Simulation summary

At the MACE-MPA-0 (machine-learned potential) level, Ti8CN3 in C222 shows an E_mix (ref. Ti2N and Ti2C, both I41/amd) of 4.326 meV per atom.